Calculated properties

Within r²SCAN+U+rVV10, KVCl4 (I-4) is found to have a magnetization of 0.14 T.